Calculated properties

bixbyite In2O3 (Ia-3), Mo on In's site next to interstitial F, charge 0, spin 1, on the In site with 6 O at a mean 2.19 Å, about C1 symmetry, nucleus: In with 6 O at 2.17 to 2.22 Å, 3.39 Å from the atom with the most spin by HSE06 hybrid DFT (remark: the isotropic part lacks core polarization) => Fermi contact hyperfine parameter a of ¹¹⁵In 106 MHz, b(¹¹⁵In) (A∥ = a + 2b) 1.53 MHz
4H-silicon carbide (P63mc, no. 186), F_C-Al_Si, 4H, q = 0, sites: C (4 Si at 1.89 Å) and Si (4 C at 1.89–1.90 Å) by r2SCAN meta-GGA (remark: such values missed their lab check) => mean initial-state C 1s binding energy shift of 2 atoms at 2.2 Å from the defect centre, relative to the pristine crystal -0.67 eV, ΔEB(Si 2p) w.r.t. perfect bulk (initial-state approx., 1 atom, 2.5 Å from defect center) 0.98 eV, ΔEB(C 1s) w.r.t. perfect bulk (initial-state approx., 1 atom, 2.6 Å from defect center) -0.35 eV, mean initial-state Si 2p binding energy shift of 2 atoms at 2.8 Å from the defect centre, relative to the pristine crystal 0.08 eV, mean initial-state Si 2p binding energy shift of 2 atoms at 2.9 Å from the defect centre, relative to the pristine crystal -0.04 eV, mean initial-state C 1s binding energy shift of 2 atoms at 3.1 Å from the defect centre, relative to the pristine crystal 0.00 eV
solid Zn(C12H28NP2Te2)2 (C12H28NP2Te2 has SMILES CC(C)P(=[Te])(N=P([Te-])(C(C)C)C(C)C)C(C)C), molecular solid, space group: P21/c, formula units per primitive cell: 4 by rev-vdW-DF2 => average Zn–Te bond length 2.665 Å, shortest intermolecular hydrogen–hydrogen contact distance 2.16 Å, shortest intermolecular carbon–hydrogen contact distance 2.77 Å, shortest intermolecular tellurium–hydrogen contact distance 3.04 Å
bare Ru(0001), band of the rock of CH3 bonded to Si (the lower in wavenumber of 2 such; 3 modes per cell) at the reacting site after the step SiMe3* → SiMe2* + Me* (earlier: SiMe3(NMe2) dissociates at its bond to NMe2), 1.0 nm² cell by r²SCAN+rVV10 (remark: such values missed their lab check in r2SCAN+rVV10; the product may have lower forms) => intensity-weighted ⟨ν̃_harm⟩ 704 1/cm, ν̃_harm with H replaced by ²H 574 1/cm
free-standing HfO2 slab (parent phase: antipolar orthorhombic Pbca, orientation: (010), cation layers: 6), reference cell for hkl: 10.0 × 5.2 × 5.0 Å, adsorbate loading per face: 5 H2O per 50 Å² by r²SCAN on r²SCAN+rVV10 geometries (remark: the same calculation in r2SCAN+rVV10 missed its lab check; the bare film is only metastable) => ΔE_ads per H2O vs. the bare slab (exothermic if negative) -1.413 eV
Ni2Al3 (P-3m1, no. 164), vacancy-mediated migration of La, substituting for Ni, as a complex with a vacant Ni site by PBEsol on r²SCAN geometries (remark: not checked against measurements; an upper bound; activation energies built on it missed their lab check) => Em in the (001) plane 3.02 eV, upper-bound activation energy for migration in three dimensions 3.54 eV
gallium zinc oxide (amorphous, 2 Ga per 1 Zn), O atom (bonded to 2 Ga and 1 Zn; 3.03 Å from the defect) at interstitial H (charge +1; as a hydroxyl; nearest metals Ga at 2.3 Å, Zn at 2.4 Å, Ga at 2.5 Å, Ga at 2.5 Å and Zn at 2.6 Å) by r2SCAN meta-GGA (remark: such values missed their lab check; a learned potential made the glass) => ¹⁷O NMR quadrupolar coupling parameter C_Q 5.38 MHz, quadrupole asymmetry parameter η 0.31
polar o-Hf0.5Zr0.5O2 with 12.5% of the cations replaced by Ti, film constrained in plane to the (111) net of the polar phase, biaxially strained by 0%, own lowest-energy orientation, alloy modeled by one Hf14Zr14Ti4O64 SQS by DFT-LDA (remark: not checked against measurements) => minimum pseudocubic lattice parameter 4.950 Å, intermediate pseudocubic lattice parameter 4.983 Å, longest edge of the pseudocubic cell 5.174 Å
an NbOI2-type monolayer of NbOI2, at -2% strain along the halogen-bridged axis with the other axis held, relaxed from a polar start by r²SCAN+rVV10 (remark: not checked against measurements) => unit-cell length along the metal–oxygen chain direction 3.894 Å, unit-cell length along the halogen-bridged direction 7.361 Å, geometric thickness (between the outermost planes of atomic centers) 4.63 Å, dimerization, long minus short halogen-bridged metal–metal distance 1.230 Å, 2D in-plane polarisation 116 pC/m, cation effective charge over the full polar displacement 9.6 e
germanium (Fd-3m, no. 227), ordered alloy formed by replacing 1 out of every 16 Ge atoms with As, charge-neutral Ge15As cell with F-43m symmetry, sheared on the (111) plane in the [11-2] direction, remaining stresses relaxed to zero by RPBE (remark: not checked against measurements; earlier instabilities weren't tested) => ideal shear strength (first maximum of the true stress) 4.31 GPa, engineering shear strain γ at the ideal shear strength 31.5 %, relative change in theoretical shear strength compared with the undoped material -12.7 %
reaction Ir(MeCp)(chd)* → Ir(chd)* + (MeCp)* on Ir(211) precovered with 7.7 CO per nm², 1.82 nm² cell, chd: 1,3-cyclohexadiene by harmonic transition-state theory on r²SCAN+rVV10//rev-vdW-DF2 (remark: the same calculation in rev-vdW-DF2 missed its lab check on clean surfaces' barriers; an adsorbate's ring lies on the surface, and has nearly left its metal; may be too fast, as any rise to the separated fragments isn't counted) => 200 °C forward rate constant, log10(k/s⁻¹) 11.9, 300 °C forward rate constant, log10(k/s⁻¹) 12.2, 400 °C forward rate constant, log10(k/s⁻¹) 12.3
indium gallium oxide (amorphous, 2 In per 1 Ga), O atom (bonded to 3 In and 1 Ga; 3.53 Å from the defect) at interstitial H (charge -1; as a hydroxyl; nearest metals Ga at 2.5 Å, In at 2.6 Å, In at 2.7 Å, Ga at 2.8 Å and In at 3.5 Å) by LAK on r²SCAN geometries (remark: such values missed their lab check; a learned potential made the glass; it may ionize in a larger cell; metals trap two of the electrons, and in HSE06 such forms are almost never as stable as charge +1) => ¹⁷O NMR quadrupolar coupling parameter C_Q 2.38 MHz
amorphous oxide with a metal composition of In:Ga:Zn = 2:1:3, Zn atom (bonded to 4 O at 1.93 to 2.05 Å), defect-free, melt-quenched sample 5 by r2SCAN meta-GGA (remark: such values missed their lab check; a learned potential made the glass) => zinc-67 quadrupolar coupling C_Q 20.9 MHz, quadrupole asymmetry parameter η 0.55
monoclinic ZrO2 (P21/c), Cl on O's site next to Si on Zr's site, charge 0, spin 1/2, on the O site with 3 Zr at a mean 2.09 Å, about C1 symmetry, nucleus: Zr with 6 O at 2.11 to 2.30 Å and 1 Cl at 2.54 Å, with the most spin by r²SCAN on HSE06 geometries (remark: hardly checked against measurements for such a metal; this charge is never the stable one; much of the isotropic part may be the PAW potential's error; the isotropic part is numerically unsure by about 3 MHz; the orbital term is left out, and may be large; the isotropic part lacks core polarization; in a test radical the isotropic part was over 25% off the all-electron value) => a_iso(⁹¹Zr) 42.9 MHz
Si vacancy-4H complex in the near-interface region of SiO2 on strained Si0.75Ge0.25(110) matched to Si, 2.9 Å from interface 1 on the Si0.75Ge0.25 side by HISS (remark: one site in one model; not checked against measurements) => energy released on binding 4 free H atoms, EF = E_CBM of Si0.75Ge0.25 10.90 eV
B-niobium pentoxide, Bi_Nb, chemical potentials referenced to the elemental phases by rev-vdW-DF2 with HSE06 band edges (remark: not checked against measurements) => defect formation enthalpy with the Fermi energy at midgap 7.40 eV, ground-state defect charge for EF − EV = Eg/2 0.00 e
low-cristobalite SiO2 (101) facet terminated by single silanols at 4.9/nm², O atom (in C4H12NO3Si; bonded to 2 O; accepting an H bond from O) of the adsorbed product of the step O-SiH2(NHtBu)* + O3 → O-SiH(NHtBu)(OOOH)* (earlier: SiH2(NHtBu)2 binds at O-H and loses NHtBu as tBuNH2), adsorbed at an areal density of 0.61/nm² by PBEsol ΔSCF on r²SCAN+rVV10 geometries (remark: its lab check passed, but had no case like this; the product may have lower forms; less sure, as electrons probably drifted into a level that the hole pulls down) => binding energy Eb of the oxygen 1s level with respect to the vacuum level of the surface without adsorbates (calibrated to one measured line) 541.08 eV, O 1s BE shift from the substrate signal 3.14 eV
wurtzite AlN (P63mc), Y on Al's site next to Zn on Al's site, charge +1, spin 1, about C1 symmetry, nucleus: Al with 4 N at 1.85 to 1.88 Å, 1.87 Å from the atom with the most spin by r²SCAN on HSE06 geometries => ²⁷Al CQ -4.61 MHz, ∫(ρ↑ − ρ↓) dV over the atom's Voronoi cell -0.005 electrons
tetragonal strontium titanate, Ni_Ti, charge 0, atom: O with 1 Ni at 1.91 Å, 1 Ti at 1.97 Å and 4 Sr at 2.67 to 2.77 Å, 1.9 Å from the defect by HSE06 ΔSCF on r²SCAN geometries (remark: such values missed their lab check) => O 1s core-level shift relative to the same site in the perfect crystal -0.02 eV, O 1s core-level binding energy shift relative to the average over O sites in the perfect crystal -0.03 eV
the reaction Si2Cl6* → 2 SiCl3* on Si-terminated PtSi(011) (axes b < a < c) precovered with 15.8 Si per nm², 1.58 nm² cell by rev-vdW-DF2 (remark: the search may have missed a lower arrangement of the layer; DFT didn't follow the whole path) => transition-state Si–Si bond length for the bond being broken 2.98 Å, ν_imag of the transition state (magnitude, slab frozen) 68 1/cm, net QTAIM charge on the adsorbate in the transition state -0.73 e, ZPE(TS) − ZPE(reactant state) -0.04 eV
Si3Ge (P-4m2) with Sb on 0.521% of the Si sites (1.9×10²⁰ cm⁻³), ordered alloy, periodic array of neutral dopants, site beside 2 Si and 2 Ge, at the undoped r2SCAN lattice, site symmetry mm2, no spin-orbit coupling by LAK on r²SCAN geometries (remark: the same calculation in HSE06 missed its lab check; another form is close in energy, and other methods may prefer it; the sampled k-points may miss some valleys) => Fermi level position above the VBM 1.115 eV, optical effective mass of electrons m*_opt 0.447 mₑ, bare plasma frequency ωp 0.762 eV
amorphous InGaZnO4 with 6.9 OH per nm², band of the bend of OH bonded to Ga and In (the 2nd highest in wavenumber of 4 such; one mode per cell) at the reacting site before the step O-SiH2(NEt2)* + H2O → O-SiH2(OH)* + HNEt2 (earlier: SiH2(NEt2)2 binds at O-H and loses NEt2 as HNEt2), 1.2 nm² cell by r²SCAN+rVV10 (remark: not checked against measurements; one small patch, and a learned potential made the glass) => absolute IR intensity A per cell (E-field perpendicular to the surface) 1.3 km/mol
a single C adatom on monolayer WS2 by DFT (PBEsol) (remark: the same calculation in r2SCAN+rVV10 missed its lab check on barriers; assumes that the spin changes freely along the path) => hopping barrier along the easiest diffusion direction 0.318 eV
amorphous InGaZnO4 capped with amorphous SiO2 (model no. 2), Si atom (bonded to 4 O at 1.60 to 1.80 Å; 3.3 Å from the defect's centre; 1.6 Å into the amorphous SiO2 from the interface) at an O vacancy with added H (charge +3; 0.3 Å into the amorphous InGaZnO4 from the interface) in a stack by r²SCAN ΔSCF on HSE06 geometries (remark: atoms' shifts narrowly missed their lab check; one small model of the interface; includes a wider rearrangement of the stack; atoms move off their sites; the passivant doesn't stay bonded at the defect; the frozen core made Si's shifts 12% too large in test molecules) => core-level shift (CLS) of Si 2p from its mean binding energy inside the pristine (defect-free) amorphous SiO2 1.00 eV
wurtzite gallium nitride (P63mc, no. 186), N_i-Si_Ga, charge +1, spin 1/2, about Cs symmetry, nucleus: N with 1 N at 1.35 Å, 1 Si at 1.69 Å and 1 Ga at 1.94 Å, part of the defect, 1.35 Å from the atom with the most spin by r²SCAN on HSE06 geometries (remark: in a test radical the isotropic part was over 25% off the all-electron value) => ¹⁴N isotropic hyperfine coupling constant 11.8 MHz, dipolar hyperfine coupling T of ¹⁴N (A∥ = A_iso + 2T) 9.13 MHz
bare Ag(111), ordered monolayer of the phosphonic acid C18H39O3P (R-PO(OH)2 → RPO3* + H2, R = octadecyl), 4.63 molecules per nm², 1 per cell by rev-vdW-DF2 (remark: this kind of calculation missed its lab check) => z_max(molecules) − z_max(uncoated surface), excluding H atoms 20.9 Å
bare Al(111) surface, reaction N2H4 → NH2* + NH2* (dissociative adsorption), periodic surface cell, 1.10 nm² by rev-vdW-DF2//r²SCAN+rVV10 (remark: not checked against measurements) => energy of adsorption before reaction, with negative values for bound states -0.85 eV, E(product) − E(separated reactants) -2.35 eV, reaction energy ΔE, separated reactants → product, at the most favorable site found -3.21 eV
otherwise H-covered Si(110), reaction Si(SiH3)4(g) → Si(SiH3)3* + SiH3* (dissociative adsorption) at two bonded surface atoms (bare Si and bare Si), 1.25 nm² cell by transition-state theory on HSE06-D3(BJ)//r²SCAN+rVV10 with a ωB97M-V cluster correction (remark: r2SCAN+rVV10 missed its lab check on barriers) => log10(k/s⁻¹) from the adsorbed state at 400 °C 6.3, log10(k/s⁻¹) from the adsorbed state at 600 °C 7.7, log10(k/s⁻¹) from the adsorbed state at 800 °C 8.6, log10(k/s⁻¹) from the adsorbed state at 1000 °C 9.3
beta-silicon nitride, H_i-O_N, N site with Si coordination number 3 and average bond distance 1.73 Å, supercell moment 0 μB for charge +2, 1 μB for charge +1 by DD-r²SCAN (remark: one charge is never the lowest (negative U); the pair isn't bound at some charges) => configuration-coordinate difference ΔQ between the q = +2 and q = +1 equilibrium geometries 3.23 amu^½ Å, max. atomic displacement, +2/+1 0.52 Å
Mo(CO)6 on bare wurtzite-structured ZnO(10-10), undissociated, 0.75 molecules/nm² by rev-vdW-DF2//r²SCAN+rVV10 (remark: not checked against measurements) => adsorbate binding energy Eb (more negative = stronger binding) -1.09 eV
reaction H2* → 2 H* on Al-terminated Al3Ta(110) precovered with 17.2 Al per nm², cell cross-section 1.4 nm^2 by harmonic transition-state theory on r²SCAN+rVV10//rev-vdW-DF2 (remark: the same calculation in rev-vdW-DF2 missed its lab check on clean surfaces' barriers) => lg(k_rev/s⁻¹) at 300 °C, site-normalised, unit coverages 2.7, log10 of the reactive uptake coefficient per gas-surface collision at T = 300 °C -10.7
Ru-site Ge in amorphous Ru70Ta30, avg. over sites by RPBE on r²SCAN geometries (remark: the same calculation in r2SCAN missed its lab check; a learned potential made the glass; sites were chosen for an easy hop of the host's atom) => ΔEa vs Ru self-diffusion, vacancy hop (barrier difference − binding) -0.52 eV